compound & symmetry & theory & result \\
\hline
tetragonal Al1 N6 Sc2 Y3 & P4/mmm & HSE12 & elastic stiffness constant C33 375.7 GPa; elastic stiffness constant C44 158.5 GPa; polycrystalline Poisson's ratio ν (Hill average) 0.197; longitudinal acoustic velocity (polycrystalline average) 8.707 km/s; polycrystalline transverse sound velocity 5.349 km/s; Debye temperature from elastic constants 754.4 K \\
CdZn3O4 & P-4m2 & DFT (LDA) & elastic stiffness constant C33 173.6 GPa; elastic stiffness constant C44 44.79 GPa; polycrystalline Poisson's ratio ν (Hill average) 0.401; longitudinal acoustic velocity (polycrystalline average) 5.496 km/s; polycrystalline transverse sound velocity 2.234 km/s; Debye temperature from elastic constants 324.9 K \\
trigonal Ga2 Pd1 Pt3 Y2 & P3m1 & DFT (PBEsol) & elastic stiffness constant C33 196.6 GPa; elastic stiffness constant C44 50.33 GPa; polycrystalline Poisson's ratio ν (Hill average) 0.348; longitudinal acoustic velocity (polycrystalline average) 4.184 km/s; polycrystalline transverse sound velocity 2.018 km/s; Debye temperature from elastic constants 256.6 K \\
BeAl2Te4 & I-4 & DFT (PBEsol) & elastic stiffness constant C33 58.18 GPa; elastic stiffness constant C44 30.97 GPa; polycrystalline Poisson's ratio ν (Hill average) 0.238; longitudinal acoustic velocity (polycrystalline average) 3.824 km/s; polycrystalline transverse sound velocity 2.242 km/s; Debye temperature from elastic constants 243.3 K \\
tetragonal Ge1 P1 Ta1 & P4/nmm & hybrid DFT (HSE06) & elastic stiffness constant C33 440.7 GPa; elastic stiffness constant C44 101.7 GPa; polycrystalline Poisson's ratio ν (Hill average) 0.221; longitudinal acoustic velocity (polycrystalline average) 5.852 km/s; polycrystalline transverse sound velocity 3.503 km/s; Debye temperature from elastic constants 460.2 K \\
trigonal Ba2 F6 Zn1 & P-3m1 & DFT (PBEsol) & elastic stiffness constant C33 122.9 GPa; elastic stiffness constant C44 36.59 GPa; polycrystalline Poisson's ratio ν (Hill average) 0.312; longitudinal acoustic velocity (polycrystalline average) 4.580 km/s; polycrystalline transverse sound velocity 2.395 km/s; Debye temperature from elastic constants 329.1 K \\
SrPd2GeP & I4mm & DFT (PBEsol) & elastic stiffness constant C33 161.9 GPa; elastic stiffness constant C44 56.84 GPa; directionally averaged bare plasma frequency 4.680 eV; in-plane Drude plasma frequency 4.150 eV; c-axis Drude plasma frequency 5.591 eV; ρ_0λ averaged over transport directions 13.63 10⁻¹⁶ Ω m² \\
trigonal C1 Mo1 Nb1 Sn1 & P-3m1 & DFT (PBEsol) & elastic stiffness constant C33 297.6 GPa; elastic stiffness constant C44 87.51 GPa; polycrystalline Poisson's ratio ν (Hill average) 0.316; longitudinal acoustic velocity (polycrystalline average) 5.757 km/s; polycrystalline transverse sound velocity 2.989 km/s; Debye temperature from elastic constants 404.0 K \\
HfVAl6 & P4/mmm & DFT (PBEsol) & elastic stiffness constant C33 244.2 GPa; elastic stiffness constant C44 103.0 GPa; polycrystalline Poisson's ratio ν (Hill average) 0.173; longitudinal acoustic velocity (polycrystalline average) 6.947 km/s; polycrystalline transverse sound velocity 4.367 km/s; Debye temperature from elastic constants 572.0 K \\
rhombohedral Ca1 La2 O6 Zr1 & R3 & DFT (PBEsol) & elastic stiffness constant C33 124.1 GPa; elastic stiffness constant C44 53.88 GPa; polycrystalline Poisson's ratio ν (Hill average) 0.288; longitudinal acoustic velocity (polycrystalline average) 5.716 km/s; polycrystalline transverse sound velocity 3.117 km/s; Debye temperature from elastic constants 422.2 K \\
rhombohedral In1 Li1 S2 & R-3m & PBEsol+D3 & elastic stiffness constant C33 88.43 GPa; elastic stiffness constant C44 38.75 GPa; polycrystalline Poisson's ratio ν (Hill average) 0.209; longitudinal acoustic velocity (polycrystalline average) 5.179 km/s; polycrystalline transverse sound velocity 3.141 km/s; Debye temperature from elastic constants 393.6 K \\
tetragonal Cu2 V3 & I4/mmm & DFT (PBEsol) & elastic stiffness constant C33 303.5 GPa; elastic stiffness constant C44 68.10 GPa; directionally averaged bare plasma frequency 4.072 eV; in-plane Drude plasma frequency 4.488 eV; c-axis Drude plasma frequency 3.076 eV; ρ_0λ averaged over transport directions 9.907 10⁻¹⁶ Ω m² \\